[r2SCAN+rVV10] Zr4NbMo12SbO48 [P31m]: heat of formation = -2.39 eV atom⁻¹
[r2SCAN meta-GGA] VNi20Al2B6 [F-43m]: heat of formation = -0.36 eV atom⁻¹
[r2SCAN+rVV10] MgSnO2(OH)2 [P21/c]: heat of formation = -1.94 eV atom⁻¹
[r2SCAN meta-GGA] ZrMo2N4 [Pnnm]: heat of formation = -1.07 eV atom⁻¹
[r2SCAN+U+rVV10] Fe(SO4)(OH) [P-1]: heat of formation = -1.53 eV atom⁻¹
[r2SCAN meta-GGA] TbMoSi [Pmmn]: heat of formation = -0.58 eV atom⁻¹
[r2SCAN+rVV10] ordered GaTe0.5Se0.5 [R3m]: heat of formation = -0.51 eV atom⁻¹
[r2SCAN meta-GGA] Pb16HTe16 [I4mm], no spin: heat of formation = -0.44 eV atom⁻¹